Simulation summary

Within PBE, tetragonal silver aluminum telluride (I-42d) ((001) biaxial strain, ε = -0.8%) (remark: doubtful) is found to have a static dielectric constant of 10.9.
Within HSE06, orthorhombic gallium indium nitride GaIn2N3 (Cmcm) is found to have a computed energy gap of 1.23 eV.
LaNiSi (I41md) (-1% biaxial strain in the (001) plane) was studied in PBE, where its electronic density of states near the Fermi level (within about 0.2 eV) equals 0.726 states/eV per atom.
chalcopyrite cadmium tin arsenide (I-42d) was studied in r2SCAN+D3(BJ), where its G_H equals 25.70 GPa, its Hill Young's modulus E_H equals 67.22 GPa, its elastic modulus C11 equals 80.61 GPa, its elastic modulus C12 equals 47.25 GPa, its elastic modulus C13 equals 47.79 GPa and its elastic modulus C33 equals 78.64 GPa. Measurements on it find a Young's modulus of 75.3 GPa.